At the MS1 level, Ir2 Pd1 Y3 (space group Cmmm, no. 65) (remark: doubtful: it includes the strain energy of another functional's geometry) shows an enthalpy of formation of -0.80 eV atom⁻¹.
According to r2SCAN-L, Sn substituting for Pd (Sn_Pd) in B2 PdAl (1-in-16 replacement) (remark: doubtful: it includes the strain energy of another functional's geometry) has a substitution energy of 3.08 eV.